{"compound": "clean Ru(0001) surface", "system": "P atom (bonded to 3 O and C) of intact adsorbed BuPO3H2, coverage 0.63 × 10¹⁴ cm⁻²", "method": "RPBE ΔSCF on r²SCAN+rVV10 geometries", "remark": "not checked against measurements", "core-level P 2p3/2 binding-energy shift (relative to P bonded to 3 O and C in gaseous BuPO3H2, after adding the adsorbate-free surface's work function) [eV]": -0.42}